Cd3 Hg1 S1 Te3 (#156), Te-site P (P_{Te}) (next to 4 Cd), 8.33% P doping by PBEsol → lattice constant a 4.435 Å, lattice constant c 14.62 Å, mean distance from the doped site to its 4 nearest neighbours 2.486 Å, change in volume per atom -2.269 %
Hf2ZrS3Se3 (Cm) by HSE06@PBE → calculated band gap 1.3 eV
Cd2 Se1 Te1 (#160), neutral vacancy on the Te sublattice (V_{Te}), -1.2% biaxial strain in the (0001) plane (cubic {111}), 28-atom supercell, referenced to the pure elements by PET-OMat-S (machine-learned potential) → formation energy 1.8 eV
tin platinum selenide SnPtSe4 (#10), Sn-site Zr (Zr_{Sn}), substituted fraction x = 1/4 by optB88-vdW → substitution energy -2.5 eV
scandium aluminum indium nitride Sc8AlInN10 (#83) by PBEsol → volume 11 Å³/atom
Hg2 Mg2 S1 Se2 Te1 (#6) by optB88-vdW → volume 29 Å³/atom
GaAlNP (Pmm2), Zn substituting for Ga, 1 in 8 by PET-OMAD-S (machine-learned potential) → substitution energy 0.5 eV
lead tetrafluoride (#139), freestanding sheet, 2 monolayers by r2SCAN+D3(BJ) → cleavage energy 0.4 J/m2
wurtzite cuprous chloride(11-20), slab thickness = 7.4 Å by PBEsol → calculated band gap 1.4 eV; vs experiment: bulk CuCl (zincblende, F-43m): band gap 3.43 eV (direct, Gamma6-Gamma7)
platinum by EAM (force field) → bulk modulus 281 GPa; vs experiment: bulk modulus 277 GPa (isothermal)
manganese iridium germanide Mn2IrGe (#216) by PBEsol → density of states within about 0.4 eV of the Fermi level 0.708 states/eV per atom, spin polarisation near the Fermi level 79.63 %, largest spin moment on one atom 2.879 μB
zirconium titanium nitride ZrTi2N3 (#139), Ti-site Hf (Hf_{Ti}), substituted fraction x = 1/10 by optB86b-vdW (remark: doubtful: it includes the strain energy of another functional's geometry) → substitution energy -0.2 eV
2H-molybdenum ditelluride, freestanding sheet, 3 monolayers by rev-vdW-DF2 → mean electron effective mass 0.53 m_e
lanthanum cobalt silicide LaCoSi (#129) by SevenNet-0 (machine-learned potential) → volume 20 Å³/atom
antifluorite magnesium stannide(111), slab thickness = 15.7 Å by r2SCAN → surface energy 0.5 J/m2
LuYO3 (P2/m) by SevenNet-l3i5 (machine-learned potential) → bulk modulus 145 GPa